Simulation summary

With DFT-r2SCAN, we obtain for tetragonal Sc3Co2In intermetallic (space group P4/mmm) an average interband contribution to Im(ε) in the 800–2500 nm range of 20.